DFT results

Ac2FNTe (No. 119)
functional: r2SCAN+rVV10 shifted to the HSE06 gap
refractive index at 589 nm (across c): 2.75
refractive index at 589 nm (along c): 2.64